Calculated properties

antimony sulfide (space group P2₁/c, no. 14) was studied in HISS, where its computed band gap equals 2.77 eV. In experiments on Sb2S3 (antimonite, Pnma), the band gap is 1.7 eV. The (100) face of BaCoGe₂Rh (space group I-4m2, no. 119) (6.1 Å film) was studied in GGA-PBEsol, where its work function equals 3.42 eV. Within DFT-LDA, the (010) face of AlAs₂In₂Sb (space group Cm, no. 8) (8.6 Å film) is found to have an electron affinity of 3.99 eV. A neutral Sc vacancy (4-fold site) in Sc5Si2Sb (space group Fmmm) (32-atom cell, from the pure elements) was studied in MS-B86bl (remark: doubtful: it includes the strain energy of another functional's geometry), where its formation energy equals 1.59 eV. Within HISS, the (101) face of RhSn₂ (space group I4/mcm, no. 140) (10.6 Å film) (remark: doubtful: it includes the strain energy of another functional's geometry) is found to have a surface energy of 0.94 J/m². CoOs₃V₄ (space group Im-3m, no. 229) was studied in DFT-LDA, where its density of states within about 0.4 eV of the Fermi level equals 1.220 states/eV per atom, its spin polarisation near the Fermi level equals 0.52 %, its shear modulus (Hill average) equals 106.2 GPa, its Young's modulus (Hill average) equals 285.5 GPa, its highest zone-centre vibration of the computed cell equals 293.5 cm⁻¹ and its largest spin moment on one atom equals 1.253 μB. Within r2SCAN meta-GGA, the (100) face of CuPd₄Sn (space group C2/m, no. 12) (9.0 Å film) (remark: doubtful) is found to have a density of states within about 0.2 eV of the Fermi level of 0.364 states/eV per atom. The (11-20) surface of SrHgPb (space group P63mc) (5.0 Å film) was studied in GGA-PBEsol, where its surface energy equals 0.70 J/m².